First-principles data

crystal; space group; theory; result
Ti2RhSn; P4/mmm; DFT (r2SCAN); magnitude of the Ti spin magnetic moment with spin-orbit coupling 0.68 Bohr magnetons
TlBi2FeO6; P21/c; r²SCAN+U; magnitude of the Fe spin magnetic moment with spin-orbit coupling 3.98 Bohr magnetons
RbCoTeO6; P312; r²SCAN+U; "magnitude of the Co spin magnetic moment with spin-orbit coupling 1.60 Bohr magnetons; total ms (with SOC) 2.00 μB per formula unit"
HgNi5Br12; C2/m; r²SCAN+U+rVV10; "magnitude of the Ni spin magnetic moment with spin-orbit coupling 1.63 Bohr magnetons; total ms (with SOC) 2.00 μB per formula unit"